Computed values

When AlC₃MoNb₂ (Cm, monoclinic) is calculated with r2SCAN, the density of states within about 0.4 eV of the Fermi level is 0.347 states/eV per atom.

We ran PBEsol on Cu₈Sn₃ (C2/m, monoclinic) and found that its density of states within about 0.4 eV of the Fermi level is 0.302 states/eV per atom.

We ran r2SCAN on the neutral point defect Va_Ca (site 1 of 3) in ordered Sr₀.₂₅Ca₀.₇₅Mg (P4/mmm, tetragonal) (32-atom cell) and found that its density of states within about 0.4 eV of the Fermi level is 0.835 states/eV per atom.

When the point defect Te_Cl in a sheet of Cl₄ORuTl (1 in 16) is calculated with r2SCAN (remark: doubtful), the density of states within about 0.4 eV of the Fermi level is 0.331 states/eV per atom.

When the neutral point defect Va_Hf in Hf₆NO (R3̄, rhombohedral) (32-atom cell) is calculated with r2SCAN, the density of states within about 0.4 eV of the Fermi level is 0.569 states/eV per atom.

We ran PBEsol on Ag₅Pd₂ (P1̄, triclinic) and found that its density of states within about 0.4 eV of the Fermi level is 0.297 states/eV per atom.

We ran r2SCAN on Hf6PtSn (Pm-3) and found that its density of states within about 0.4 eV of the Fermi level is 0.880 states/eV per atom.

We ran r2SCAN+rVV10 on NiRh₂Ta (P4/mmm, tetragonal) and found that its density of states within about 0.4 eV of the Fermi level is 0.640 states/eV per atom.